Calculated properties

## α-Al₂O₃(0001) slab with a fluorinated surface holding 15.3 F per nm², ligand transfer F* + SiHCl(CH3)2 → H* + SiFCl(CH3)2, which hands H to a top Al atom (originally bonded to 3 O and 3 F), periodic surface cell, 1.37 nm² in area
r²SCAN+rVV10 results
H-Al distance at the transition state (a bond that the reaction forms): 1.56 Å
Si-F distance at the transition state (a bond that the reaction forms): 1.67 Å
Si-H distance at the transition state (a bond that the reaction breaks): 1.99 Å
F-Al distance at the transition state (a bond that the reaction breaks, shorter of two): 2.22 Å
F-Al distance at the transition state (a bond that the reaction breaks, longer of two): 2.98 Å
lower bound on the transition state's imaginary frequency: 122 cm-1